Calculated properties

Compound; Case; Method; Remark; Result
clean (100) surface of TiN; "reaction [C4H9S]* + SiH3(NSi2H6) → NSi2H6* + [C4H9S]SiH3 at a full inhibitor layer of butanethiol (bound by BuSH → C4H9S* + ½ H2; 5.6 per nm²), less one molecule per cell,, in-plane cell area 1.78 nm²"; r2SCAN+rVV10; "an unconfirmed saddle; other bonds change too; the reference layer relaxed to a lower form"; "net Bader charge of the reacting Ti atom at the TS 1.93 e; net Bader charge of the reacting S atom at the TS -0.64 e; net Bader charge of the reacting Si atom at the TS 2.81 e; net Bader charge of the reacting N atom at the TS -2.35 e"
clean C54-TiSi₂(001); "reaction C6H6N* + H2 → aniline + H* at a full inhibitor layer of aniline (bound by aniline → C6H6N* + H*; 4.5 per nm²), in-plane cell area 1.57 nm²"; r2SCAN+rVV10; the slab has a lower form; "net Bader charge of the reacting Ti atom at the TS 1.42 e; net Bader charge of the reacting N atom at the TS -1.24 e"